Q: What does r2SCAN+rVV10 give for Ba4 F1 N2 [R3̄m, #166]?
A: The area-normalized exfoliation energy is 43.9 meV Å⁻², the energy of exfoliation is 85 meV per atom, the single-layer electronic density of states at the Fermi energy is 0.37 per eV per atom, the work function W of the 2D sheet is 3.12 eV and the monolayer thickness excluding van der Waals radii is 9.48 Å.

Q: What does DFT (r2SCAN) give for the (112) surface of SrAg2Si2 [I4/mmm] (ending in Si over SrAg2)?
A: The surface relaxation Δz of the outer Si atoms (relative to the slab center, outward positive) is 0.04 Å.

Task: estimate the DFT (r2SCAN) result for the C14 WFe₂(101̄1) surface (top layer 2 Fe, then Fe and, on the other side, top layer W, then WFe).
Answer: mean E_surf 3.09 J m-2 and mean surface stress (fxx + fyy)/2 (tension positive) 3.0 N/m

Q: What does r2SCAN+rVV10 with HSE06 band edges give for a tellurium monovacancy in Cd2 Mg2 Se3 Te1 [C2, #5] (remark: further charges may be stable)?
A: The no-phonon line energy for hole trapping by the defect in charge state +1 is 1.52 eV, the Franck–Condon relaxation energy on hole trapping by the +1 charge state is 1.16 eV, the average phonon energy for hole capture in charge state +1 is 11 meV, the Huang–Rhys factor S (lower bound, hole capture, q = +1) is 102.9 and the classical NMP hole-capture barrier (initial charge state +1) is 0.03 eV.

Task: estimate the DFT (r2SCAN) result for the (110) facet of La₂Cu₂In intermetallic [P4/mbm, #127] (top layer a half-occupied layer of In, then La).
Answer: workfunction 3.52 eV

Task: estimate the hybrid DFT (HSE06) result for chlorine on the oxygen site in cristobalite-type boron phosphate [I4̄, #82].
Answer: (-/+) defect level above the top of the valence band 5.55 eV and (-/+) defect level below the bottom of the conduction band 3.97 eV

Q: What does hybrid DFT (HSE06) give for the (0001) facet of K₃Na(SO₄)₂ (tripotassium sodium disulfate) [P3̄m1, #164] (top layer a half-occupied layer of K, then O, from the bulk band edges)?
A: The VBM depth below vacuum is 7.29 eV.

Q: What does DFT (r2SCAN) give for lithium tantalum niobium oxide (Li₄Ta₃NbO₁₂) [R3, #146]?
A: The cell volume per atom is 10.5 Å³/atom.

Task: estimate the r2SCAN with HSE06 band edges result for manganese on the terbium site in xenotime terbium orthophosphate.
Answer: number of unpaired spins in the +1 charge state (4f electrons not counted) 3, number of unpaired spins in the 0 charge state (4f electrons not counted) 4, number of unpaired spins in the -1 charge state (4f electrons not counted) 5 and number of unpaired spins in the -4 charge state (4f electrons not counted) 4

Task: estimate the DFT (r2SCAN) result for the (201̄) facet of La₂AuSn₂ intermetallic [C2/m, #12] (top layer La, then LaSn).
Answer: surface energy per unit area 0.61 J m-2

Task: estimate the r2SCAN+rVV10 result for thallium mercury fluoride (TlHgF₆) [P1̄, #2].
Answer: Tl–F nearest-neighbor distance 2.04 Å and Hg–F nearest-neighbor distance 2.07 Å

Q: What does r2SCAN+rVV10 give for the (101) facet of Ga₂Se₃ (digallium triselenide) [I4₁md, #109] (top layer a half-occupied layer of Ga, then Se and, on the other side, top layer a half-occupied layer of Ga, then 3 Se)?
A: The mean E_surf is 0.61 J m-2 and the mean surface stress (fxx + fyy)/2 (tension positive) is 0.4 N/m.

Task: estimate the hybrid DFT (HSE06) result for the (100) facet of magnesium zinc selenide (MgZn₃Se₄) [P4̄3m, #215] (top layer a half-occupied layer of Zn, then 2 Se, from the bulk band edges).
Answer: VBM depth below vacuum 6.19 eV

Task: estimate the r2SCAN with HSE06 band edges result for interstitial H in monoclinic RbTaO3 [C2/m] (in the growth that favours it most).
Answer: formation energy at the VBM for charge state +1 -2.28 eV and formation energy at the VBM for charge state -1 5.62 eV

Task: estimate the r2SCAN with HSE06 band edges result for a cesium monovacancy in CsNO₂ (cesium nitrite) [P3₁21, #152] (remark: further charges may be stable).
Answer: ZPL energy for electron capture by the 0 charge state 2.35 eV, relaxation energy for electron capture in charge state 0 1.56 eV, average phonon energy for electron capture in charge state 0 116 meV and classical barrier height Eb for radiationless electron capture at defect charge 0 0.10 eV

Task: estimate the r2SCAN with HSE06 band edges result for lithium on the magnesium site in karrooite (magnesium dititanate) (remark: further charges may be stable).
Answer: unpaired-spin count for q = +1 0.00, unpaired-spin count for q = 0 1 and unpaired-spin count for q = -1 0.00

Q: What does r2SCAN+rVV10 with HSE06 band edges give for a gallium monovacancy in beta-gallium(II) selenide [P6₃/mmc, #194] (growth conditions giving the lowest defect formation energy) (remark: further charges may be stable)?
A: The formation energy at the VBM for charge state +1 is 3.00 eV, the formation energy at the VBM for charge state 0 is 2.42 eV, the formation energy at the VBM for charge state -1 is 2.49 eV, the formation energy at the VBM for charge state -2 is 4.16 eV and the formation energy at the VBM for charge state -3 is 5.85 eV.

Task: estimate the r2SCAN+rVV10 with HSE06 band edges result for an indium monovacancy in zinc-blende indium(III) arsenide [F4̄3m, #216] (growth conditions giving the lowest defect formation energy).
Answer: formation energy at the VBM for charge state +1 2.10 eV, formation energy at the VBM for charge state 0 2.53 eV and formation energy at the VBM for charge state -3 4.24 eV

Q: What does DFT (r2SCAN) give for the germanium–vacancy pair moving on the titanium sublattice in hcp titanium [P6₃/mmc, #194]?
A: The energy barrier for migration within the (0 0 1) plane is 0.93 eV, the peak energy of the highest guest-atom jump is 0.93 eV, the upper limit on E_mig for 3D diffusion is 1.32 eV, the diffusion activation energy is 3.12 eV, the vacancy formation energy E_f is 2.34 eV and the impurity-vacancy binding energy (positive for attraction) is 0.15 eV.

Task: estimate the r2SCAN on a learned potential's paths result for hydrogen vacancy hopping in LiBr·H₂O [Cmcm, #63] (ion charge: 1, path: the easiest).
Answer: Em 0.27 eV

Q: What does hybrid DFT (HSE06) give for a calcium monovacancy in strontium calcium arsenide (SrCa₈As₆) [R3̄, #148] (6c site (0, 0, 0.33))?
A: The (-/0) defect level above the top of the valence band is 0.04 eV, the (-/0) defect level below the bottom of the conduction band is 2.01 eV, the (2-/-) defect level above the top of the valence band is 0.16 eV and the (2-/-) defect level below the bottom of the conduction band is 1.89 eV.

Task: estimate the DFT (r2SCAN) result for the (001) surface of CaNi2P2 [I4/mmm] (ending in Ca over P and, on the other side, ending in P over 2 Ni).
Answer: mean E_surf 1.27 J m-2 and mean surface stress (fxx + fyy)/2 (tension positive) 0.9 N/m

Task: estimate the DFT (r2SCAN) result for the (101̄1) facet of palladium hafnium fluoride (PdHfF₆) [R3̄, #148] (top layer a half-occupied layer of Pd, then F).
Answer: occupied surface-state level above the bulk VBM 0.32 eV, energy separation of unfilled surface states below the conduction-band bottom 0.29 eV and direction-averaged surface stress (tensile positive) 0.1 N/m

Task: estimate the r2SCAN+rVV10 with HSE06 band edges result for hydrogen at an interstitial site in leiteite (zinc metaarsenite) (remark: further charges may be stable).
Answer: (-/+) defect level above the top of the valence band 3.33 eV and (-/+) defect level below the bottom of the conduction band 1.51 eV